Zn<sub>3</sub>Rb<sub>2</sub>SiAs<sub>4</sub> (Ibam)
functional: r²SCAN+rVV10
mass per unit volume: 4.84 g/cc
E<sub>hull</sub> (compound itself excluded from the hull): -26 meV/atom
atomisation energy per atom: 2.85 eV/atom